Q: What does r²SCAN on HSE06 geometries give for Be on B's site next to Be on B's site in h-BN (space group P63/mmc) (at the measured lattice, charge -1, spin 1/2, about C2 symmetry, nucleus: B with 3 N at 1.42 to 1.45 Å, 3.13 Å from the atom with the most spin)?
A: The boron-11 quadrupole coupling constant (QCC) is 3.89 MHz and the N↑ − N↓ in the atom's Voronoi cell is 0.004 electrons.

Q: What does HSE06 hybrid DFT give for B on Si's site next to Ga on Si's site in 4H-SiC (space group P63mc) (4H polytype, charge -1, spin 1/2, on the hexagonal site of Si and the hexagonal site of Si, about C1 symmetry, nucleus: B with 4 C at 1.67 to 1.82 Å, part of the defect, 1.67 Å from the atom with the most spin)?
A: The boron-11 quadrupole coupling constant (QCC) is 0.71 MHz, the quadrupole asymmetry parameter is 0.64, the N↑ − N↓ in the atom's Voronoi cell is 0.002 electrons, the net s-electron spin within the atom's projector augmented-wave sphere is -0.004 electrons and the p-projected spin magnetization within the atom's PAW sphere is -0.001 electrons.

Q: What does HSE06 hybrid DFT give for B on the Ga site paired with O on the As site in GaAs (charge 0, spin 1/2, about C3v symmetry, nucleus: B with 3 As at 2.06 Å, part of the defect and with the most spin) (remark: this charge is never the stable one)?
A: The boron-11 quadrupole coupling constant (QCC) is 0.20 MHz, the quadrupole asymmetry parameter is 0.00, the N↑ − N↓ in the atom's Voronoi cell is 0.604 electrons, the net s-electron spin within the atom's projector augmented-wave sphere is 0.034 electrons and the p-projected spin magnetization within the atom's PAW sphere is 0.254 electrons.